First-principles data

## electron ionization of gaseous NbO(OH) with neutral loss of NbO to leave OH⁺ and 2 free electrons
r2SCAN-D4//ωB97X-D3(BJ) results
remark: not checked against measurements
thermochemical threshold energy at 0 K: 17.63 eV

## As(OH) + H⁻ channel of DEA to gaseous AsH(OH)
r2SCAN-D4//ωB97X-D3(BJ) results
remark: not checked against measurements
thermochemical threshold energy at 0 K: 2.13 eV

## dissociative ionization of gaseous CH2CHO by electron impact to give rearranged CHCHO⁺, neutral H and 2 outgoing electrons, parent molecule: vinoxy radical
r2SCAN-D4//ωB97X-D3(BJ) results
remark: not checked against measurements
thermochemical threshold energy at 0 K: 11.04 eV

## gas-phase dissociative electron attachment e⁻ + Si(nBu)F3 → Si(nBu)F2 + F⁻
B2GP-PLYP-D3(BJ)//ωB97X-D3(BJ) results
remark: not checked against measurements
thermochemical threshold energy at 0 K: 3.64 eV

## the gas-phase dissociative ionization e⁻ + Ru(EtCp)2 → Ru(EtCp)⁺ + EtCp + 2 e⁻
ωB97M-V//ωB97X-D3(BJ) results
remark: not checked against measurements
thermochemical threshold energy at 0 K: 11.43 eV

## reaction POCl2(g) + e⁻ → PCl2⁺(g) + O⁻(g) + e⁻
B2GP-PLYP-D3(BJ)//ωB97X-D3(BJ) results
remark: not checked against measurements
thermochemical threshold energy at 0 K: 12.01 eV

## process SbO2Cl(g) + e⁻ → SbO2(g) + Cl⁺(g) + 2e⁻
ωB97M-V//ωB97X-D3(BJ) results
remark: not checked against measurements
thermochemical threshold energy at 0 K: 15.41 eV

## gas-phase dissociative ionization e⁻ + ZnEt2(OMe2) → ZnEt(OMe2)⁺ + C2H5 + 2 e⁻
r2SCAN-D4//ωB97X-D3(BJ) results
remark: not checked against measurements
thermochemical threshold energy at 0 K: 7.84 eV

## gas-phase electron–SbH2Br collision process yielding the SbHBr⁺ fragment ion, a neutral H atom and 2 free electrons
r2SCAN-D4//ωB97X-D3(BJ) results
remark: not checked against measurements
thermochemical threshold energy at 0 K: 11.01 eV

## gas-phase ion-pair formation e⁻ + Si(NMe2)(OMe)2 → Si(OMe)2⁺ + NMe2⁻ + e⁻
CCSD(T)//ωB97X-D3(BJ) results
remark: not checked against measurements
thermochemical threshold energy at 0 K: 10.04 eV

## H-loss channel forming Se(NCO)⁻ in DEA to gaseous SeH(NCO)
ωB97M-V//ωB97X-D3(BJ) results
remark: not checked against measurements
thermochemical threshold energy at 0 K: 0.40 eV

## gas-phase dissociative ionization e⁻ + AlMe2I → AlMe2 + I⁺ + 2 e⁻
PBE0-D3(BJ)//ωB97X-D3(BJ) results
remark: not checked against measurements
thermochemical threshold energy at 0 K: 14.07 eV

## gas-phase electron–SiCl4 collision process yielding the SiCl3⁺ fragment ion, a neutral Cl atom and 2 free electrons
r2SCAN-D4//ωB97X-D3(BJ) results
remark: not checked against measurements
thermochemical threshold energy at 0 K: 12.51 eV

## the gas-phase dissociative electron attachment e⁻ + GeMe2(iPr) → GeMe2⁻ + iPr
B2GP-PLYP-D3(BJ)//ωB97X-D3(BJ) results
remark: not checked against measurements
thermochemical threshold energy at 0 K: 1.30 eV

## gas-phase electron–WO2Cl2 collision process yielding the WOCl2⁺ fragment ion, a neutral O atom and 2 free electrons
CCSD(T)//ωB97X-D3(BJ) results
remark: not checked against measurements; some of this molecule's thresholds have a large triples correction
thermochemical threshold energy at 0 K: 15.79 eV

## gas-phase dissociative ionization e⁻ + BuPO3H2 → CH3CH2CH2CH2P(O)OH⁺ + OH + 2 e⁻, parent molecule: butylphosphonic acid
PBE0-D3(BJ)//ωB97X-D3(BJ) results
remark: not checked against measurements
thermochemical threshold energy at 0 K: 12.00 eV

## process e⁻ + SiF3(O2CH) → SiF3⁻ + O2CH (DEA, gas phase)
PBE0-D3(BJ)//ωB97X-D3(BJ) results
remark: not checked against measurements
thermochemical threshold energy at 0 K: 2.84 eV

## gas-phase electron–MoOS2 collision process yielding the MoOS⁺ fragment ion, a neutral S atom and 2 free electrons
CCSD(T)//ωB97X-D3(BJ) results
remark: not checked against measurements; some of this molecule's thresholds have a large triples correction; spin-contaminated
thermochemical threshold energy at 0 K: 12.48 eV

## the gas-phase dissociative ionization e⁻ + W(CO)5(OH2) → W(CO)4(OH2)⁺ + CO + 2 e⁻
PBE0-D3(BJ)//ωB97X-D3(BJ) results
remark: not checked against measurements
thermochemical threshold energy at 0 K: 9.26 eV

## the gas-phase dissociative ionization e⁻ + MoO2Cl(OH) → MoO2Cl⁺ + OH + 2 e⁻
r2SCAN-D4//ωB97X-D3(BJ) results
remark: not checked against measurements
thermochemical threshold energy at 0 K: 13.89 eV

## gas-phase dissociative ionization e⁻ + SiH(NMe2) → SiH⁺ + NMe2 + 2 e⁻
r2SCAN-D4//ωB97X-D3(BJ) results
remark: not checked against measurements
thermochemical threshold energy at 0 K: 12.06 eV

## the gas-phase dissociative ionization e⁻ + InMe2(SiCl3) → InMe(SiCl3)⁺ + CH3 + 2 e⁻
B2GP-PLYP-D3(BJ)//ωB97X-D3(BJ) results
remark: not checked against measurements
thermochemical threshold energy at 0 K: 8.86 eV

## AlCl2⁺ + SH + 2e⁻ channel in electron ionization of gas-phase AlCl2(SH)
ωB97M-V//ωB97X-D3(BJ) results
remark: not checked against measurements
thermochemical threshold energy at 0 K: 11.77 eV

## gas-phase electron–AlCl2(AsH3) collision process yielding the AlCl(AsH3)⁺ fragment ion, a neutral Cl atom and 2 free electrons
B2GP-PLYP-D3(BJ)//ωB97X-D3(BJ) results
remark: not checked against measurements
thermochemical threshold energy at 0 K: 10.91 eV